crystal	space group	system	theory	remark	result
Mg2InSbN4	Pmn21	Sn on In's site	r2SCAN with HSE06 band edges	-	(+1/0) CTL above the VBM 2.21 eV; (+1/0) CTL below the CBM 0.03 eV
thortveitite-type Mn2P2O7	-	(11-1) surface, half a layer of O termination above O and Mn	r2SCAN+U	-	γ_surf 0.92 J m-2
trigonal Cl7 Nb3 Te1	P-3m1	-	r2SCAN+rVV10	-	exfoliation energy 15.2 meV/Å^2; E_exfol/atom 57 meV atom⁻¹; electrostatic potential step across the monolayer 0.27 eV; single-layer thickness (outermost atoms, center to center) 3.71 angstrom
Ag2HgGeSeS3	Cm	Se vacancy	hybrid DFT (HSE06)	further charges may be stable	(+2/0) CTL above the VBM 0.58 eV; (+2/0) CTL below the CBM 0.47 eV
P2O5	Fdd2	S on O's site, site 16b at 0.08 0.31 0.02	r2SCAN with HSE06 band edges	further charges may be stable	(+2/+1) CTL above the VBM 1.23 eV; (+2/+1) CTL below the CBM 6.39 eV; (+1/0) CTL above the VBM 1.87 eV; (+1/0) CTL below the CBM 5.75 eV
bixbyite In2O3	-	Mo_i migration, q = +3, unpaired electrons: 3	hybrid DFT (HSE06)	At the lowest form or the saddle a carrier is only weakly bound, and spreads over much of the supercell; r2SCAN's value in the smaller cell, where this and the later corrections are taken, differs from the larger cell's by 0.21 eV; this method missed its lab check	activation energy for 3D migration 2.28 eV
HfNi4P2	P42/mnm	(110) surface, ending in half a plane of Ni over 2 Ni and P and, on the other side, ending in half a plane of Ni over Hf2P2	DFT (r2SCAN)	-	γ_avg 2.10 J m-2; mean surface stress (fxx + fyy)/2 (tension positive) 2.6 N/m
MoSe1.857O0.143	R3m	randomly substituted solid solution	r2SCAN+rVV10	-	average Mo–Se bond length 2.53 angstrom; average Mo–O bond length 2.06 angstrom
zincochromite (ZnCr2O4)	-	-	r2SCAN+U	-	minimum zinc–oxygen bond distance d_min 1.96 angstrom; minimum chromium–oxygen bond distance d_min 1.99 angstrom
CePt	Cmcm	(010) surface, ending in Ce over Pt	DFT (r2SCAN)	-	isotropic part of the surface stress tensor (positive for tension) 1.3 N/m
orthorhombic As1 In1 Se3	Cmc21	Se_As defect	r2SCAN+rVV10 with HSE06 band edges	further charges may be stable	emission bandwidth at 300 K for hole capture by a center of charge -1 0.28 eV
pyrite-type GeN2	-	S_N defect, chemical potentials set by the host's decomposition products	r2SCAN with HSE06 band edges	further charges may be stable	formation energy ΔEf with the Fermi level at the center of the bandgap 4.01 eV
monoclinic K1 Li1 Pb1 S2	C2/m	-	hybrid DFT (HSE06)	-	calculated monolayer energy gap 3.02 eV
orthorhombic Ba2 Sb2 Zn1	Ibam	(010) surface, Ba termination above Sb, from the bulk band edges	r2SCAN+rVV10	-	IP 3.03 eV
hexagonal La2O3	P-3m1	Ge_La–Zr_La	hybrid DFT (HSE06)	-	pairing energy for Ge_La^• + Zr_La^• → (Ge_La-Zr_La)^•• (positive if bound) 0.30 eV; pairing energy for Ge_La′′′ + Zr_La^• → (Ge_La-Zr_La)′′ (positive if bound) 0.81 eV
CaCoSn	P4/nmm	-	r2SCAN+rVV10	-	D(EF) with spin-orbit interaction 0.41 per eV per atom